Calculated properties

(110) HfIrCoAl surface (space group F-43m), 4.3 Å thick film / DFT (PBEsol) / E_vac − E_F 4.21 eV
(010) NiAgSe3 surface (space group C2/m), 17.3 Å thick film / BEEF-vdW / E_vac − E_F 5.33 eV